Simulation summary

When the band of the symmetric C-H stretch of CH3 bonded to O (one mode per cell) at the reacting site after the step O-H* + Hf(MeCp)2Me(OMe) → O-Hf(MeCp)2(OMe)* + CH4 on hydroxylated α-Al2O3(0001), with 15.3 bridging OH per nm² (1.4 nm² cell) is calculated with DFT (PBEsol) (remark: such values missed their lab check in r2SCAN+rVV10; the product may have lower forms), the ν̃_harm is 2854 1/cm.
When the band of the N-H stretch of weakly hydrogen-bonded NH2 bonded to Hf and Si (the lower in wavenumber of 2 such; one mode per cell) at the reacting site after the step N-HfCl3* + NH3 → N-HfCl2(NH2)* + HCl (earlier: HfCl4 binds at N-H and loses Cl as HCl) on (0001) face of beta-Si$_3$N$_4$ carrying 6.0 NH$_2$ sites and 6.0 NH sites per nm² (cell area 1.5 nm²) is calculated with rev-vdW-DF2 (remark: such values missed their lab check in r2SCAN+rVV10; the product may have lower forms), the ν̃_harm is 3247 1/cm.
We ran RPBE at r²SCAN's lattice on a tin dopant on a hafnium site paired with a nitrogen dopant on an oxygen site (SnHf–NO) in baddeleyite-type hafnium dioxide (charge +4, at a 3-fold site of O, C1 symmetry, local vibrational mode: the 2nd highest of 2, an asymmetric O-N-O stretch) (remark: its lab check passed, but had no case like this) and found that its ν$_{harm}$ is 871 1/cm.
We ran r²SCAN+rVV10 on the band of the Si-H stretch of SiH bonded to three Si (3 modes per cell) at the reacting site after the step Si-H* + MoO2Cl2 → Si-MoO2Cl* + HCl on Si(111) with a full monolayer of H in on-top sites (cell area 1.2 nm²) (remark: the product may have lower forms) and found that its harmonic band position averaged over modes with intensities as weights is 2171 1/cm, its Morse-corrected vibrational frequency is 2092 1/cm and its harmonic frequency with H replaced by D is 1561 1/cm.
When the band of the rock of CH3 bonded to Si (mixed with the antisymmetric Si-C stretch of CH3 bonded to Si; the 4th highest in wavenumber of 4 such; one mode per cell) at the reacting site after the step O-H* + SiMe3Cl → O-SiMe2Cl* + CH4 on hydroxylated α-cristobalite SiO$_2$(101) (single silanols, 4.9 OH/nm²) (cell area 1.6 nm²) is calculated with DFT (PBEsol) (remark: such values missed their lab check in r2SCAN+rVV10; the product may have lower forms), the ν̃_harm is 675 1/cm.
When the band of the bend of GeH bonded to four Ge (2 modes per cell) at the reacting site after the step GeH3* → GeH* + H2(g) (at two bonded surface atoms (Ge-GeH3 and Ge-H)) on otherwise H-covered Ge(110) (1.4 nm² cell) is calculated with r²SCAN+rVV10 (remark: the product may have lower forms), the harmonic band position averaged over modes with intensities as weights is 566 1/cm and the harmonic frequency with H replaced by D is 406 1/cm.
When a carbon dopant on an oxygen site paired with a carbon dopant on an oxygen site (CO–CO) in monoclinic hafnium zirconate (Pc, no. 7) (polar orthorhombic phase, Hf and Zr in alternate (001) planes, charge -2, at a 4-fold site of O and a 3-fold site of O, C1 symmetry, local vibrational mode: the highest of 2, mainly a stretch of C-C) is calculated with PBEsol at r²SCAN's lattice (remark: its lab check passed, but had no case like this), the ν$_{harm}$ is 1029 1/cm.
We ran r2SCAN meta-GGA on Al on Y's site next to interstitial H in cubic Y2O3 (Ia-3) (charge +1, C1 symmetry, local vibrational mode: the 4th highest of 6) (remark: its lab check passed, but had no case like this; the structure may be metastable in r2SCAN; may lie within the host's longitudinal optical band) and found that its ν$_{harm}$ is 644 1/cm.
When the carbon self-interstitial paired with a scandium dopant on a silicon site (C$_\text{i}$–Sc$_\text{Si}$) in 4H-carborundum (P6$_3$mc, no. 186) (4H polytype, charge -2, Cs symmetry, local vibrational mode: the highest of 3, mainly a stretch of C-C) is calculated with PBEsol at r²SCAN's lattice, the ν$_{harm}$ is 1475 1/cm.
When gaseous CCl2Br⁻ (singlet, anion of: bromodichloromethyl radical) is calculated with ωB97X-D3(BJ), the ω_1 (harmonic, 6 modes in ascending order) is 191 1/cm, the ω_2 (harmonic, 6 modes in ascending order) is 198 1/cm, the ω_3 (harmonic, 6 modes in ascending order) is 294 1/cm, the ω_4 (harmonic, 6 modes in ascending order) is 498 1/cm, the ω_5 (harmonic, 6 modes in ascending order) is 575 1/cm and the ω_6 (harmonic, 6 modes in ascending order) is 575 1/cm.
When C on O's site next to C on O's site in β-Ga2O3 (C2/m) (charge -2, at a 3-fold site of O, Ci but nearly C2h symmetry, local vibrational mode: the highest of 3, shared by the defect's C and C) is calculated with RPBE at r²SCAN's lattice (remark: its lab check passed, but had no case like this), the ν$_{harm}$ is 923 1/cm.
When the band of the in-plane vibration of H bonded to three Ru (the higher in wavenumber of 2 such; one mode per cell) at the reacting site after the step H2O → OH* + H* (H2O dissociates at a bond to H) on bare Ru(0001) (1.0 nm² cell) is calculated with rev-vdW-DF2 (remark: such values missed their lab check in r2SCAN+rVV10; the product may have lower forms), the ν̃_harm is 792 1/cm.
When gaseous Zn(OH)⁻ (singlet, anion of: hydroxozinc) is calculated with ωB97X-D3(BJ), the ω_1 (harmonic, 3 modes in ascending order) is 411 1/cm, the ω_2 (harmonic, 3 modes in ascending order) is 530 1/cm and the ω_3 (harmonic, 3 modes in ascending order) is 3843 1/cm.
We ran PBEsol at r²SCAN's lattice on an oxygen vacancy paired with a nitrogen dopant on an oxygen site (VO–NO) in wurtzite zinc(II) oxide (P6$_3$mc, no. 186) (charge -1, Cs symmetry, local vibrational mode: the 3rd highest of 3, mainly a stretch of Zn-N) (remark: its lab check passed, but had no case like this; may lie within the host's longitudinal optical band) and found that its ν$_{harm}$ is 591 1/cm.
We ran HSE06 at r²SCAN's lattice on a silicon dopant on a zirconium site paired with a nitrogen dopant on an oxygen site (SiZr–NO) in monoclinic zirconium oxide (P2$_1$/c, no. 14) (charge +3, at a 3-fold site of O, C1 symmetry, local vibrational mode: the only one) (remark: its lab check passed, but had no case like this) and found that its ν$_{harm}$ is 1066 1/cm.